At the LAK on r2SCAN geometries level, a Zn atom (bonded to 4 O; 3.41 Å from the defect) at an O vacancy (charge +2; the missing O was bonded to 3 In and 1 Ga; nearest metals In at 2.4 Å, In at 2.5 Å, Ga at 2.6 Å, In at 2.8 Å and Zn at 3.4 Å) in amorphous In-Ga-Zn oxide (In:Ga:Zn = 5:1:6) (remark: such values missed their lab check; a learned potential made the glass) shows a quadrupole coupling C_Q of ⁶⁷Zn of 17.3 MHz. According to r²SCAN, a Zn atom (bonded to 4 O at 1.93 to 2.03 Å) in amorphous oxide with a metal composition of In:Ga:Zn = 5:1:3 (non-defective cell, melt-quench realization 6) (remark: such values missed their lab check; a learned potential made the glass) has a quadrupole coupling C_Q of ⁶⁷Zn of -13.5 MHz and a field-gradient asymmetry η of 0.64.